Simulation summary

compound & space group & method & g(E$_{F}$) [per eV per atom] \\
\hline
Bi$_{2}$AuIrBa & P2$_{1}$/m, No. 11 & r2SCAN+rVV10 & 0.47 \\